formula & case & functional & remark & ΔBE(Al 2p3/2) vs. the substrate peak [eV] \\
\hline
OH-terminated amorphous Al₂O₃ (7.2 OH nm⁻²) & surface Al atom (bonded to 4 O, and to Cl of the adsorbate; 1.5 Å below the adsorbate-free surface's top heavy atom) beside reacted HCl (split into Cl (on Al) and H (on O)), areal coverage of 0.90 per square nanometer & PBEsol ΔSCF on r2SCAN+rVV10 geometries & its lab check passed, but had no case like this; one small patch, and a learned potential made the glass; the surface is metastable, as it has a lower form; other products may be lower & 0.71 \\